## SnPbSe2 in P4/mmm
DFT-LDA results
computed band gap: 0.00 eV